Computed values

Ga2ScAlO6 (C2/m) was studied in r2SCAN, where its mh* (harmonic average over directions) equals 1.197 m_e. NaLiVF6 (P312) was studied in HSE06, where its max. atomic spin moment ms equals 1.030 Bohr magnetons.